thallium cadmium triiodide in Pnma by hybrid DFT (HSE06) => calculated smallest direct band-gap energy E_g,dir 2.92 eV
Ag2InAlTe4 in I-4 by hybrid DFT (HSE06) => calculated smallest direct band-gap energy E_g,dir 1.52 eV, calculated E_g (with SOC) 1.30 eV
GeSiO4 in I-4 by hybrid DFT (HSE06) => calculated smallest direct band-gap energy E_g,dir 6.83 eV, volumetric mass density 2.90 g/cc, signed distance to the hull of all other phases (positive above) 15 meV per atom
Be2La2GeO7 in P-421m by hybrid DFT (HSE06) => calculated smallest direct band-gap energy E_g,dir 5.95 eV, calculated E_g (with SOC) 5.94 eV
InCd2LiSe4 in Pmn21 by hybrid DFT (HSE06) => calculated smallest direct band-gap energy E_g,dir 2.13 eV, calculated E_g (with SOC) 1.99 eV
dipotassium tellurate in Cmce by DFT (r2SCAN) => calculated smallest direct band-gap energy E_g,dir 2.03 eV
PtHg8Ag16Ge7O32 in P1 by hybrid DFT (HSE06) => calculated smallest direct band-gap energy E_g,dir 1.22 eV
CdMg3S4 in P-43m by hybrid DFT (HSE06) => calculated smallest direct band-gap energy E_g,dir 3.77 eV
thortveitite-type YDS by hybrid DFT (HSE06) => calculated smallest direct band-gap energy E_g,dir 6.59 eV
TmAgMo2O8 in P4/nnc by hybrid DFT (HSE06) (remark: 4f levels left out) => calculated smallest direct band-gap energy E_g,dir 4.32 eV
ZnAsS3 in C2/m by hybrid DFT (HSE06) => calculated smallest direct band-gap energy E_g,dir 2.73 eV, calculated E_g (with SOC) 2.62 eV
Y2Te2Se in R-3m by hybrid DFT (HSE06) => calculated smallest direct band-gap energy E_g,dir 2.02 eV